Simulation summary

CCSD(T)//ωB97X-D3(BJ) predicts that electron-impact ion-pair formation from gas-phase NbOCl3 giving NbCl3⁺ and O⁻ (remark: not checked against measurements; some of this molecule's thresholds have a large triples correction) has a thermochemical threshold energy at 0 K of 14.25 eV.

ωB97M-V//ωB97X-D3(BJ) predicts that gaseous AlCl2(AsH3) (name: (arsine)dichloroaluminium) has a change in the cation's energy on relaxing from the neutral's geometry of -1.16 eV and a change in the anion's energy on relaxing from the neutral's geometry (the anion is in loosely held pieces) of -0.93 eV.

LAK on r2SCAN geometries predicts that an In atom (bonded to 5 O; 3.41 Å from the defect) at interstitial H (charge +1; as a hydroxyl; nearest metals In at 2.5 Å, Zn at 2.7 Å, In at 2.8 Å, Ga at 2.9 Å and In at 3.1 Å) in a-In–Ga–Zn–O with cation ratio In:Ga:Zn = 2:1:2 (remark: such values missed their lab check, which had only other elements; a learned potential made the glass) has a quadrupole coupling C_Q of ¹¹⁵In of 179 MHz.

non-spin-polarized r2SCAN+rVV10//rev-vdW-DF2 in VASP predicts that AlCl3* decomposition to AlCl2* + Cl* on Al3Sc(111) (remark: the same calculation in rev-vdW-DF2 missed its lab check; these minima needn't be the lowest) has a forward barrier from the local minimum just before the transition state of 0.131 eV and a reverse barrier from the local minimum just after the transition state of 0.072 eV.

transition-state theory on r2SCAN+rVV10 predicts that the reaction Hf(OtBu)4 → C16H35HfO4* + H* (by C-H scission; Hf(OtBu)4 = tetrakis(tert-butoxo)hafnium) at a full inhibitor layer of aniline (bound by aniline → C6H6N* + ½ H2; 5.4 per nm²), less one molecule per cell, on Cu(111) (clean surface) (1.48 nm² cell, gas at 10 Pa) (remark: not checked against measurements; assumes that the H is carried off; with estimated vibrations) has a log10 of the net rate per site in s⁻¹, ignoring competing reactions (150 °C) of -29.5, a log10 of the net rate per site in s⁻¹, ignoring competing reactions (250 °C) of -25.0 and a log10 of the net rate per site in s⁻¹, ignoring competing reactions (350 °C) of -21.8.

ωB97X-D3(BJ) gives the gas-phase reaction MoOCl4 + SiH3OH → MoO(OSiH3)Cl3 + HCl (second reactant: a molecular model of a lone silanol, in its smallest model; surface modeled: silica) a Mo-O distance (new bond in the first product) of 1.83 Å, a Mo-O Mayer bond order (new bond in the first product) of 1.05, a Hirshfeld charge on the Mo in the first product of 0.88 e, a H-Cl distance (new bond in the second product) of 1.28 Å and a H-Cl Mayer bond order (new bond in the second product) of 0.99.

RPBE//rev-vdW-DF2 predicts that the elementary step CHCCH* → CHC* + CH* on NiSi(111) with mixed Ni/Si termination (remark: the barrier may be too low, as DFT didn't follow the whole path) has an activation barrier from the adsorbed reactant of 2.02 eV.

RPBE on r2SCAN geometries gives solute Co atoms in TaSi2 (space group P6_222, #180) (rich limits set by the pure elements or spontaneous vacancies, ignoring other compounds) (remark: the same calculation in r2SCAN missed its lab check; this route is in doubt) an equilibrium activation energy of diffusion by Ta vacancies, from its most stable site (Ta-rich) of 9.56 eV and an equilibrium activation energy of diffusion by Ta vacancies, from its most stable site (Si-rich) of 6.50 eV.